DFT results

Calculations on Zn_2 on H-terminated Si(100)-(2×1), one H per dimer atom (minimum-energy configuration found, non-reacted with the surface) with HSE06+D3(BJ)//r²SCAN+rVV10 (remark: the same calculation in r2SCAN+rVV10 missed its lab check) yield a per-atom dissociation energy of the supported cluster into isolated adatoms of -0.04 eV, an energy required to detach a single atom from the cluster onto the bare surface as an isolated adatom of -0.07 eV and an E$_{bind}$ per atom, free-atom reference (positive = stable) of 0.41 eV.

With rev-vdW-DF2, we obtain for Co_5/SiO$_{2}$(101) (α-cristobalite, 2.4 OSiMe3 nm⁻², 2.4 OH nm⁻²) (minimum-energy configuration found, non-reacted with the surface) (remark: the same calculation in r2SCAN+rVV10 missed its lab check; may include a change of the surface itself; an atom lies within the surface; rests on an intact structure that is metastable against reacting with the surface) a per-atom dissociation energy of the supported cluster into isolated adatoms of 2.12 eV, an energy required to detach a single atom from the cluster onto the bare surface as an isolated adatom of 2.71 eV, a formation energy per metal atom (reference: bulk metal) of 2.47 eV, an E$_{bind}$ per atom, free-atom reference (positive = stable) of 2.70 eV and a fragmentation energy into adsorbed clusters of 3 and 2 atoms of 2.88 eV.